Computed values

With harmonic transition-state theory on RPBE//rev-vdW-DF2, we obtain for the reaction AlH(CH3)2Br* → AlH(CH3)Br* + CH3* on Al/Sc-terminated Al3Sc(111) (remark: only an estimate, as no saddle converged; further bonds break past the saddle) a base-10 logarithm of the forward reaction rate constant in s⁻¹ at 200 °C of 0.6, a base-10 logarithm of the forward reaction rate constant in s⁻¹ at 300 °C of 2.6, a base-10 logarithm of the forward reaction rate constant in s⁻¹ at 400 °C of 4.0 and a log10 of the site-normalized backward rate constant in s⁻¹ at unit coverages, 300 °C of 3.6.
With harmonic transition-state theory on r2SCAN+rVV10//rev-vdW-DF2, we obtain for the reaction RuO(EtCp)* → RuO* + (EtCp)* on Ru(10-15) (remark: the same calculation in rev-vdW-DF2 missed its lab check on barriers; the barrier may be too low, as DFT didn't follow the whole path) a base-10 logarithm of the forward reaction rate constant in s⁻¹ at 200 °C of 8.2, a base-10 logarithm of the forward reaction rate constant in s⁻¹ at 300 °C of 9.0, a base-10 logarithm of the forward reaction rate constant in s⁻¹ at 400 °C of 9.7 and a log10 of the site-normalized backward rate constant in s⁻¹ at unit coverages, 300 °C of 6.3.
Calculations on loss of one I atom from adsorbed SiI2N(CH3)2 to the surface, forming SiIN(CH3)2* and I*, on Si-terminated TiSi2 (C54) (111) with harmonic transition-state theory on r2SCAN+rVV10//rev-vdW-DF2 (remark: the same calculation in rev-vdW-DF2 missed its lab check on barriers) yield a base-10 logarithm of the forward reaction rate constant in s⁻¹ at 200 °C of 9.0, a base-10 logarithm of the forward reaction rate constant in s⁻¹ at 300 °C of 9.6, a base-10 logarithm of the forward reaction rate constant in s⁻¹ at 400 °C of 10.1 and a log10 of the site-normalized backward rate constant in s⁻¹ at unit coverages, 300 °C of 8.7.
With harmonic transition-state theory on rev-vdW-DF2, we obtain for the elementary step CH3CCH* → CH3CC* + H* at the Al/Co-terminated (110) surface of CoAl (remark: this method missed its lab check on barriers) a base-10 logarithm of the forward reaction rate constant in s⁻¹ at 200 °C of 4.9, a base-10 logarithm of the forward reaction rate constant in s⁻¹ at 300 °C of 6.5, a base-10 logarithm of the forward reaction rate constant in s⁻¹ at 400 °C of 7.7, a log10 of the site-normalized backward rate constant in s⁻¹ at unit coverages, 300 °C of 5.5 and a log10 of the reactive sticking coefficient at 300 °C of 0.0.
With harmonic transition-state theory on optB88-vdW//rev-vdW-DF2, we obtain for the reaction AlCl2I* → AlClI* + Cl* on Al/Ni-terminated NiAl(110) (remark: the same calculation in rev-vdW-DF2 missed its lab check on barriers; a pose with a barely broken bond is lower) a base-10 logarithm of the forward reaction rate constant in s⁻¹ at 200 °C of 7.8, a base-10 logarithm of the forward reaction rate constant in s⁻¹ at 300 °C of 8.7 and a base-10 logarithm of the forward reaction rate constant in s⁻¹ at 400 °C of 9.3.
Calculations on the reaction CHCHCHCHCCH* → CHCHCHCCH* + CH* on Al-terminated θ-CuAl2(001) with harmonic transition-state theory on RPBE//rev-vdW-DF2 (remark: the surface itself rearranges) yield a base-10 logarithm of the forward reaction rate constant in s⁻¹ at 200 °C of 1.4, a base-10 logarithm of the forward reaction rate constant in s⁻¹ at 300 °C of 3.5, a base-10 logarithm of the forward reaction rate constant in s⁻¹ at 400 °C of 5.0 and a log10 of the site-normalized backward rate constant in s⁻¹ at unit coverages, 300 °C of 1.4.
With harmonic transition-state theory on optB88-vdW//rev-vdW-DF2, we obtain for the reaction Ti(NH)* → Ti* + NH* on N/Ti-terminated TiN(100) (remark: the same calculation in rev-vdW-DF2 missed its lab check on barriers) a base-10 logarithm of the forward reaction rate constant in s⁻¹ at 200 °C of -10.9, a base-10 logarithm of the forward reaction rate constant in s⁻¹ at 300 °C of -6.9, a base-10 logarithm of the forward reaction rate constant in s⁻¹ at 400 °C of -4.0 and a log10 of the site-normalized backward rate constant in s⁻¹ at unit coverages, 300 °C of 11.1.
Calculations on the reaction AlH3Cl* → AlH3* + Cl* on Mo(110) with harmonic transition-state theory on RPBE//rev-vdW-DF2 (remark: a bond is so stretched that an adsorbate may be little more than its pieces) yield a base-10 logarithm of the forward reaction rate constant in s⁻¹ at 200 °C of 6.3, a base-10 logarithm of the forward reaction rate constant in s⁻¹ at 300 °C of 7.3 and a base-10 logarithm of the forward reaction rate constant in s⁻¹ at 400 °C of 8.0.
Calculations on breakdown of CCHCHC already adsorbed on iridium (211) into CHCHC* and adsorbed C with harmonic transition-state theory on RPBE//rev-vdW-DF2 (remark: a much lower path may exist) yield a base-10 logarithm of the forward reaction rate constant in s⁻¹ at 200 °C of 0.2, a base-10 logarithm of the forward reaction rate constant in s⁻¹ at 300 °C of 2.4, a base-10 logarithm of the forward reaction rate constant in s⁻¹ at 400 °C of 4.0 and a log10 of the site-normalized backward rate constant in s⁻¹ at unit coverages, 300 °C of -0.6.
With harmonic transition-state theory on optB88-vdW//rev-vdW-DF2, we obtain for the reaction Rh(CH2CHCH2)3* → Rh(CH2CHCH2)2(CH2CHCH)* + H* on Rh(111) precovered with 5.1 O per nm² (1.57 nm² cell) (remark: the same calculation in rev-vdW-DF2 missed its lab check on clean surfaces' barriers; may be too fast, as any rise to the separated fragments isn't counted) a base-10 logarithm of the forward reaction rate constant in s⁻¹ at 200 °C of 4.9, a base-10 logarithm of the forward reaction rate constant in s⁻¹ at 300 °C of 6.3 and a base-10 logarithm of the forward reaction rate constant in s⁻¹ at 400 °C of 7.3.
With harmonic transition-state theory on r2SCAN+rVV10//rev-vdW-DF2, we obtain for Cl atom transfer from adsorbed Al(CH3O)Cl to the Al-terminated Al3Ta(110) surface, leaving Al(CH3O)* (remark: the same calculation in rev-vdW-DF2 missed its lab check on barriers) a base-10 logarithm of the forward reaction rate constant in s⁻¹ at 200 °C of 2.9, a base-10 logarithm of the forward reaction rate constant in s⁻¹ at 300 °C of 4.7, a base-10 logarithm of the forward reaction rate constant in s⁻¹ at 400 °C of 6.0 and a log10 of the site-normalized backward rate constant in s⁻¹ at unit coverages, 300 °C of 13.1.
With harmonic transition-state theory on RPBE//rev-vdW-DF2, we obtain for scission of CH3NHC* into CH3NC* and H* on the (100) face of the δ phase of Ni2Si terminated by Ni (axes b < a < c) a base-10 logarithm of the forward reaction rate constant in s⁻¹ at 200 °C of 6.1, a base-10 logarithm of the forward reaction rate constant in s⁻¹ at 300 °C of 7.5, a base-10 logarithm of the forward reaction rate constant in s⁻¹ at 400 °C of 8.5 and a log10 of the site-normalized backward rate constant in s⁻¹ at unit coverages, 300 °C of 1.4.
Calculations on F atom transfer from adsorbed SiClF to the Si-terminated TaSi2(10-12) surface, leaving SiCl* with harmonic transition-state theory on rev-vdW-DF2 (remark: this method missed its lab check on barriers; the surface itself rearranges) yield a base-10 logarithm of the forward reaction rate constant in s⁻¹ at 200 °C of 8.6, a base-10 logarithm of the forward reaction rate constant in s⁻¹ at 300 °C of 9.2, a base-10 logarithm of the forward reaction rate constant in s⁻¹ at 400 °C of 9.6 and a log10 of the site-normalized backward rate constant in s⁻¹ at unit coverages, 300 °C of 6.9.
Calculations on the reaction Pt(MeCp)(CH3)3* + O* → Pt(MeCp)(CH2)(CH3)2* + OH* on Pt(111) with harmonic transition-state theory on r2SCAN+rVV10//rev-vdW-DF2 (remark: the same calculation in rev-vdW-DF2 missed its lab check on barriers) yield a log10 of the forward rate coefficient in s⁻¹ per surface site at 200 °C, for unit coverages of the reactants of -3.3, a log10 of the forward rate coefficient in s⁻¹ per surface site at 300 °C, for unit coverages of the reactants of -0.5, a log10 of the forward rate coefficient in s⁻¹ per surface site at 400 °C, for unit coverages of the reactants of 1.5 and a log10 of the site-normalized backward rate constant in s⁻¹ at unit coverages, 300 °C of -13.5.
Calculations on CHOH* → COH* + H* on the Sc/Si-terminated ScSi(010) surface (lattice constants c < a < b) with harmonic transition-state theory on rev-vdW-DF2 (remark: this method missed its lab check on barriers) yield a base-10 logarithm of the forward reaction rate constant in s⁻¹ at 200 °C of 4.6, a base-10 logarithm of the forward reaction rate constant in s⁻¹ at 300 °C of 6.1 and a base-10 logarithm of the forward reaction rate constant in s⁻¹ at 400 °C of 7.2.
With harmonic transition-state theory on r2SCAN+rVV10//rev-vdW-DF2, we obtain for the surface reaction RuCl2_ads + H_ads → RuCl_ads + HCl_ads on Al-terminated RuAl(100) (remark: the same calculation in rev-vdW-DF2 missed its lab check on barriers; only an estimate, as no saddle converged) a log10 of the forward rate coefficient in s⁻¹ per surface site at 200 °C, for unit coverages of the reactants of -3.0, a log10 of the forward rate coefficient in s⁻¹ per surface site at 300 °C, for unit coverages of the reactants of 0.0, a log10 of the forward rate coefficient in s⁻¹ per surface site at 400 °C, for unit coverages of the reactants of 2.1 and a log10 of the site-normalized backward rate constant in s⁻¹ at unit coverages, 300 °C of 10.9.
With harmonic transition-state theory on r2SCAN+rVV10//rev-vdW-DF2, we obtain for the reaction Rh(Cp)* + H* → Rh* + CpH* on Al/Rh-terminated RhAl(110) (remark: the same calculation in rev-vdW-DF2 missed its lab check on barriers; the saddle has no imaginary mode on a rigid slab; the saddle is only one stage's, and another may be higher; DFT didn't follow the whole path) a log10 of the forward rate coefficient in s⁻¹ per surface site at 200 °C, for unit coverages of the reactants of -9.2, a log10 of the forward rate coefficient in s⁻¹ per surface site at 300 °C, for unit coverages of the reactants of -5.3, a log10 of the forward rate coefficient in s⁻¹ per surface site at 400 °C, for unit coverages of the reactants of -2.5 and a log10 of the site-normalized backward rate constant in s⁻¹ at unit coverages, 300 °C of 4.5.
With harmonic transition-state theory on optB88-vdW//rev-vdW-DF2, we obtain for I atom transfer from adsorbed Al(CH3)2ClI to the Al-terminated Al3Ti(110) surface, leaving Al(CH3)2Cl* (remark: the same calculation in rev-vdW-DF2 missed its lab check on barriers) a base-10 logarithm of the forward reaction rate constant in s⁻¹ at 200 °C of 7.4, a base-10 logarithm of the forward reaction rate constant in s⁻¹ at 300 °C of 8.3 and a base-10 logarithm of the forward reaction rate constant in s⁻¹ at 400 °C of 9.0.
With harmonic transition-state theory on r2SCAN+rVV10//rev-vdW-DF2, we obtain for the SiCl3N(CH3)2* → N(CH3)2* + SiCl3* step on ruthenium/silicon-terminated CsCl-type RuSi(110) (remark: the same calculation in rev-vdW-DF2 missed its lab check on barriers; only an estimate, as no saddle converged) a base-10 logarithm of the forward reaction rate constant in s⁻¹ at 200 °C of -1.9, a base-10 logarithm of the forward reaction rate constant in s⁻¹ at 300 °C of 0.4, a base-10 logarithm of the forward reaction rate constant in s⁻¹ at 400 °C of 2.0, a log10 of the site-normalized backward rate constant in s⁻¹ at unit coverages, 300 °C of -2.8 and a log10 of the reactive sticking coefficient at 300 °C of -9.6.
Calculations on scission of SiCl3F* into SiCl2F* and Cl* on the (011) face of PtSi terminated by Si (axes b < a < c) with harmonic transition-state theory on RPBE//rev-vdW-DF2 (remark: the reactant is unbound in this method, so this means little) yield a base-10 logarithm of the forward reaction rate constant in s⁻¹ at 200 °C of 5.3, a base-10 logarithm of the forward reaction rate constant in s⁻¹ at 300 °C of 6.5 and a base-10 logarithm of the forward reaction rate constant in s⁻¹ at 400 °C of 7.4.
With harmonic transition-state theory on r2SCAN+rVV10//rev-vdW-DF2, we obtain for cleavage of Al(CH3)2Cl* into Al(CH3)Cl* and CH3* on γ-TiAl(110) terminated by Al (remark: the same calculation in rev-vdW-DF2 missed its lab check on barriers; the slab's lower magnetic state isn't used) a base-10 logarithm of the forward reaction rate constant in s⁻¹ at 200 °C of 11.5, a base-10 logarithm of the forward reaction rate constant in s⁻¹ at 300 °C of 11.7, a base-10 logarithm of the forward reaction rate constant in s⁻¹ at 400 °C of 11.9, a log10 of the site-normalized backward rate constant in s⁻¹ at unit coverages, 300 °C of 11.1 and a log10 of the reactive sticking coefficient at 300 °C of 0.0.
Calculations on the surface reaction CH3C(CH)N(ads) + O(ads) → CH3C(C)N(ads) + OH(ads) on Co(0001) with harmonic transition-state theory on r2SCAN+rVV10//rev-vdW-DF2 (remark: the same calculation in rev-vdW-DF2 missed its lab check on barriers) yield a log10 of the forward rate coefficient in s⁻¹ per surface site at 200 °C, for unit coverages of the reactants of 0.9, a log10 of the forward rate coefficient in s⁻¹ per surface site at 300 °C, for unit coverages of the reactants of 3.1, a log10 of the forward rate coefficient in s⁻¹ per surface site at 400 °C, for unit coverages of the reactants of 4.6 and a log10 of the site-normalized backward rate constant in s⁻¹ at unit coverages, 300 °C of 6.5.
With harmonic transition-state theory on rev-vdW-DF2, we obtain for bond scission in SiBr3CH3* yielding SiBr2CH3* + Br* on Si-terminated TiSi(210) (axes chosen so that b < c < a) (remark: this method missed its lab check on barriers) a base-10 logarithm of the forward reaction rate constant in s⁻¹ at 200 °C of 10.6, a base-10 logarithm of the forward reaction rate constant in s⁻¹ at 300 °C of 10.9, a base-10 logarithm of the forward reaction rate constant in s⁻¹ at 400 °C of 11.1, a log10 of the site-normalized backward rate constant in s⁻¹ at unit coverages, 300 °C of -4.0 and a log10 of the reactive sticking coefficient at 300 °C of -0.1.
With harmonic transition-state theory on r2SCAN+rVV10//rev-vdW-DF2, we obtain for MoO2(NH3)Cl2(ad) → MoO2(NH2)Cl2(ad) + H(ad) on β-Mo2N(001) (Mo/N-terminated) (remark: the same calculation in rev-vdW-DF2 missed its lab check on barriers; only an estimate, as no saddle converged) a base-10 logarithm of the forward reaction rate constant in s⁻¹ at 200 °C of -8.6, a base-10 logarithm of the forward reaction rate constant in s⁻¹ at 300 °C of -4.8, a base-10 logarithm of the forward reaction rate constant in s⁻¹ at 400 °C of -2.2 and a log10 of the site-normalized backward rate constant in s⁻¹ at unit coverages, 300 °C of -3.0.